Calculated properties

At the r²SCAN level, CuNbO3 (space group C2/m) shows a hydrostatic pressure coefficient of the energy gap of 20.9 meV/GPa, a calculated dE_g/d ln V of -0.80 eV, a calculated dE_g^dir/d ln V of -0.74 eV and a K of 38.4 GPa.
At the r²SCAN level, BaCaSn (space group P4/nmm) shows a hydrostatic pressure coefficient of the energy gap of -68.9 meV/GPa, a calculated dE_g/d ln V of 1.97 eV, a calculated dE_g^dir/d ln V of 1.97 eV and a K of 28.5 GPa.